First-principles data

When Ti2CoSi (F-43m, No. 216) is calculated with DFT (r2SCAN), the computed bandgap energy is 0.3 eV.
When Cd4S3Se (Pmm2) (+1.6% biaxial strain in the (001) plane, other dimensions held) is calculated with revPBE, the computed bandgap energy is 0.9 eV.